First-principles data

With optB88-vdW on rev-vdW-DF2 geometries, we obtain for an ordered monolayer of the thiol C12H23F3S (R-SH → RS* + H*, R = 12,12,12-trifluorododecyl, H* on a surface anion) on uncoated rutile-phase SnO2(110) (Γ = 4.66 molecules nm⁻², 2/cell) (remark: this kind of calculation missed its lab check; sensitive to the slab's thickness; such changes were mostly too negative; may be far off, as the layer closes the slab's gap) a work function shift ΔΦ on coating (vacuum-level step, excluding band bending) of -0.66 eV.

With RPBE//rev-vdW-DF2, we obtain for SiH3SiH2 adsorbed on Rh(211) precovered with 1.7 acac per nm² (1.78 nm² cell, acac: acetylacetonate) (remark: the same calculation in rev-vdW-DF2 missed its lab check on clean surfaces; an adsorbed state may be short-lived; the clean surface was searched harder than the layer; the clean surface's cell may differ in width) a change in adsorption energy relative to the clean surface (positive = weaker binding) of 1.06 eV.

With HSE06 on r2SCAN+rVV10 geometries, we obtain for a free-standing (011) slab of polar orthorhombic (Pca21) HfO2 with 8 cation layers (polar c axis, OH⁻ groups added to the positive face and H⁺ ions to the negative face, 1 of each per 37 Å² surface cell) (remark: not checked against measurements; the bare film is only metastable) a reaction energy relative to the bare film per pair of charges added to the surfaces, with uptake of H2O (negative if favorable) of -2.761 eV.

Calculations on CO2* → CO* + O* on Ir(111) at a CO precoverage of 7.8 nm⁻² (supercell area of 1.03 nm²) with harmonic transition-state theory on r2SCAN+rVV10//rev-vdW-DF2 (remark: the same calculation in rev-vdW-DF2 missed its lab check on clean surfaces' barriers; the layer rearranges into a higher form than its reference, and a lower one may exist) yield a log10 of the forward rate coefficient in s⁻¹ at 200 °C of 2.6, a log10 of the forward rate coefficient in s⁻¹ at 300 °C of 4.1, a log10 of the forward rate coefficient in s⁻¹ at 400 °C of 5.1, a common logarithm of the rate constant of the back reaction in s⁻¹ per site, at 300 °C and unit coverages of 3.3 and a log10 of the reactive sticking coefficient at 300 °C, neglecting site blocking by the layer of -8.5.